{"formula": "crystalline Al3Hf on amorphous Al2O3 with 2 O/nm² between them", "xc": "DFT-r2SCAN", "remark": "a learned potential made the glass; this method failed its lab check", "effective metal work function [eV]": 3.497}
{"formula": "2D heterostructure PtTeSe/SnSe2", "xc": "HSE06 with r2SCAN's spin-orbit shift", "computed band gap of the bottom layer [eV]": 1.452, "computed band gap of the top layer [eV]": 1.131}